First-principles data

Task: estimate the HSE06 result for ScLiO2 (No. 166).
Answer: formation enthalpy -3.02 eV per atom

Q: What does LDA give for TiMo3Se2Te6 (No. 156) (uniaxially strained by +2% along [1-100])?
A: The average DOS within approximately ±0.4 eV of the Fermi level is 0.304 states/eV per atom.